DFT results

## monoclinic Na1 O4 V2 in C2/c
BEEF-vdW results
V spin moment: 1.16 μB

## triclinic tetravanadium heptoxide (V$_4$O$_7$) in P$\bar{1}$
r²SCANh results
V spin moment: 1.44 μB

## orthorhombic Au2 V1 in Cmcm
r²SCAN+D4 results
V spin moment: 2.19 μB

## Heusler Ni2VSn in Fm-3m
B3LYP results
V spin moment: 2.02 μB

## A15 vanadium-gallium in Pm$\bar{3}$n
rVV10 results
V spin moment: 0.00 μB

## layered LiVO$_2$
PBE+U results
V spin moment: 1.49 μB

## C15 HfV$_2$
r²SCAN results
V spin moment: 1.07 μB

## L21 Ru$_2$VSi
r²SCANh results
V spin moment: 1.01 μB